Computed values

Q: What does rSCAN give for HfN₄TaW₂ in Pmm2 (Pmm2 atomic arrangement with 67% mixed pairs) (remark: doubtful: it includes the strain energy of another functional's geometry)?
A: The energy difference ΔE with respect to the Pmm2 arrangement having 44% dissimilar-atom pairs is -24.67 meV atom⁻¹.

Q: What does SCAN give for C₄CrMoW₂ in Cm (remark: doubtful: it includes the strain energy of another functional's geometry)?
A: The energy difference ΔE with respect to the Pmm2 arrangement having 44% dissimilar-atom pairs is -3.690 meV atom⁻¹.